First-principles data

## MoFeGe (molybdenum iron germanide) [No. 216]
r²SCAN results
remark: without LO-TO splitting
highest phonon wavenumber at q = 0 (without LO–TO splitting): 297 cm-1

## sodium trihydrogen selenite [No. 14]
r²SCAN results
remark: has imaginary modes; without LO-TO splitting
highest phonon wavenumber at q = 0 (without LO–TO splitting): 2760 cm-1

## Ni3Sb4O6F6 [No. 217]
r²SCAN+U results
remark: has imaginary modes; without LO-TO splitting
highest phonon wavenumber at q = 0 (without LO–TO splitting): 722 cm-1

## Ca3Al2As4 [C2/c]
r²SCAN results
remark: without LO-TO splitting
highest phonon wavenumber at q = 0 (without LO–TO splitting): 368 cm-1